{"compound": "adsorbed CH on Al/Sc-terminated Al3Sc(111)", "method": "rev-vdW-DF2", "net charge of the adsorbed species by Bader analysis [e]": -2.04, "ΔΦ upon adsorption (1 adsorbate per 1.16 nm²) [eV]": -0.23, "harmonic ν_max of the adsorbate [cm-1]": 2923}
{"compound": "SiCl4 adsorbed on α-cristobalite SiO2(101) with 4.9 F per nm²", "system": "0.61 intact molecules per nm²", "method": "r2SCAN+rVV10", "net charge of the adsorbed species by Bader partitioning [e]": 0.02, "adsorption-induced vacuum level shift [eV]": -0.09}
{"compound": "Co(CH3N(CH3)CH2CHN(CH3)CH3)Cl adsorbed on Co(0001)", "method": "rev-vdW-DF2", "net charge of the adsorbed species by Bader analysis [e]": -0.34, "ΔΦ upon adsorption (1 adsorbate per 1.33 nm²) [eV]": -1.45, "harmonic ν_max of the adsorbate [cm-1]": 3074}
{"compound": "PhSH adsorbed on bare β-Mo2N(001)", "system": "0.69 intact molecules per nm²", "method": "r2SCAN+rVV10", "remark": "the surface is metastable, as it has a lower form; at best metastable, as a reacted form is lower in r2SCAN+rVV10", "net charge of the adsorbed species by Bader partitioning [e]": -1.22, "ΔΦ_ads [eV]": -0.31}
{"compound": "adsorbed WI2 on Si-terminated tetragonal WSi2(112)", "method": "rev-vdW-DF2", "remark": "some starts fell apart, so it may be short-lived", "net charge of the adsorbed species by Bader analysis [e]": -0.53, "ΔΦ upon adsorption (1 adsorbate per 1.24 nm²) [eV]": 0.03, "harmonic ν_max of the adsorbate [cm-1]": 187}
{"compound": "CH3NCH adsorbed on Si-terminated ZrSi2(021) (axes c < a < b)", "method": "rev-vdW-DF2", "net charge of the adsorbed species by Bader analysis [e]": -0.80, "ΔΦ upon adsorption (1 adsorbate per 0.92 nm²) [eV]": -0.77, "harmonic ν_max of the adsorbate [cm-1]": 3002}
{"compound": "Ir(MeCp) adsorbed on Ir(211)", "method": "rev-vdW-DF2", "net charge of the adsorbed species by Bader analysis [e]": 0.32, "ΔΦ upon adsorption (1 adsorbate per 1.09 nm²) [eV]": -1.18, "harmonic ν_max of the adsorbate [cm-1]": 3152}
{"compound": "Hf(NMe2)4 adsorbed on bare MgO(100)", "system": "0.71 intact molecules per nm²", "method": "r2SCAN+rVV10", "net charge of the adsorbed species by Bader partitioning [e]": -0.23, "adsorption-induced vacuum level shift [eV]": 0.00}
{"compound": "Mo(CO)5 on Si-terminated hexagonal MoSi2(10-11)", "method": "rev-vdW-DF2", "remark": "the surface itself rearranges", "net charge of the adsorbed species by Bader analysis [e]": -2.92, "ΔΦ upon adsorption (1 adsorbate per 1.78 nm²) [eV]": 0.05, "harmonic ν_max of the adsorbate [cm-1]": 2010}
{"compound": "Rh(CH3NC(CH3)NCH2)(CO)2 adsorbed on Rh(111) precovered with 23.5 B per nm²", "system": "cell cross-section 1.57 nm^2", "method": "rev-vdW-DF2", "remark": "the surface itself rearranges; the layer rearranges into a lower form than its reference; an adsorbed state may be short-lived; the search may have missed a lower arrangement of the layer", "net charge of the adsorbed species by Bader analysis [e]": -0.76, "work-function difference between the surface with and without the adsorbate [eV]": -0.99, "harmonic ν_max of the adsorbate [cm-1]": 3059}
{"compound": "atomic F on OH/H2O-covered GaN(0001) (OH on 75% and H2O on 25% of top Ga atoms)", "system": "adsorbate loading of 0.95 per nm²", "method": "r2SCAN+rVV10", "remark": "the slab has an unscreened polarization field; the surface is metastable, as it has a lower form; a bond of the surface opens", "net charge of the adsorbed species by Bader partitioning [e]": -0.81, "adsorption-induced vacuum level shift [eV]": 0.01, "absolute value of the Hirshfeld magnetic moment on the adsorbate [μ_B]": 0.00}
{"compound": "CH3CC on the (110) surface of molybdenum", "method": "rev-vdW-DF2", "net charge of the adsorbed species by Bader analysis [e]": -1.27, "ΔΦ upon adsorption (1 adsorbate per 1.12 nm²) [eV]": -0.24, "harmonic ν_max of the adsorbate [cm-1]": 2991}
{"compound": "TaNCl4 on N-terminated ε-TaN(10-11)", "method": "rev-vdW-DF2", "remark": "some starts fell apart, so it may be short-lived", "net charge of the adsorbed species by Bader analysis [e]": -1.40, "ΔΦ upon adsorption (1 adsorbate per 1.12 nm²) [eV]": 0.38, "harmonic ν_max of the adsorbate [cm-1]": 840}
{"compound": "PH adspecies on the Al termination of CuAl2(001) (theta phase)", "method": "rev-vdW-DF2", "net charge of the adsorbed species by Bader analysis [e]": -1.43, "ΔΦ upon adsorption (1 adsorbate per 1.46 nm²) [eV]": -0.07, "harmonic ν_max of the adsorbate [cm-1]": 2252}
{"compound": "Ru(CH3NC(CH3)NCH2) on the Ru(10-15) surface", "method": "rev-vdW-DF2", "net charge of the adsorbed species by Bader analysis [e]": -0.27, "ΔΦ upon adsorption (1 adsorbate per 1.35 nm²) [eV]": -0.93, "harmonic ν_max of the adsorbate [cm-1]": 3058}
{"compound": "H2* on Al/Ni-terminated NiAl(110) precovered with 12.8 Al*/nm²", "system": "cell cross-section 0.94 nm^2", "method": "rev-vdW-DF2", "net charge of the adsorbed species by Bader analysis [e]": -0.02, "work-function difference between the surface with and without the adsorbate [eV]": -0.01, "harmonic ν_max of the adsorbate [cm-1]": 4270}